Within r2SCAN meta-GGA, TiRuCoGa (F-43m) is found to have a formation energy from the elements of -0.6 eV atom⁻¹. Within PET-OMat-S (machine-learned potential), Pt2Ge3SeTe4 (Imm2) is found to have a formation energy from the elements of -0.1 eV atom⁻¹. Within HSE06 hybrid DFT, Au2CuSi (P4/mmm) (remark: doubtful: it includes the strain energy of another functional's geometry) is found to have a formation energy from the elements of 0.1 eV atom⁻¹. YbLu3Co8 (P-4m2) was studied in HSE06 hybrid DFT (remark: doubtful: it includes the strain energy of another functional's geometry), where its formation energy from the elements equals 0.0 eV atom⁻¹.